Computed values

crystal  case  functional  remark  segregation energy at the most stable site, relative to a substitutional site in bulk Ru (negative = favorable segregation) [eV]
Sn solute at the (11-22)[1-100] symmetrical tilt grain boundary in hcp Ru  areal solute density 1/0.95 nm⁻²  r2SCAN  this method missed its lab check  -0.56